Formula, Case, Functional, Remark, Result
a-InGaO (In:Ga = 1:5), "O atom (bonded to 3 Ga; 3.24 Å from the defect) at an O vacancy (charge +2; the missing O was bonded to 3 Ga; nearest metals Ga at 1.6 Å, Ga at 2.4 Å, Ga at 3.1 Å, In at 3.3 Å and Ga at 3.6 Å)", r2SCAN meta-GGA, such values missed their lab check; a learned potential made the glass; includes a lasting rearrangement of the glass, ¹⁷O quadrupole coupling constant (C_Q) 6.41 MHz; asymmetry parameter of the nuclear quadrupole interaction 0.27
a-InGaO (In:Ga = 2:1), "O atom (bonded to 4 In; 3.97 Å from the defect) at an O vacancy holding one H (charge +1; as H on metal; the missing O was bonded to 2 In and 1 Ga; nearest metals Ga at 1.9 Å, In at 2.1 Å, In at 2.7 Å, In at 3.3 Å and In at 3.5 Å)", LAK on r²SCAN geometries, such values missed their lab check; a learned potential made the glass, ¹⁷O quadrupole coupling constant (C_Q) 3.01 MHz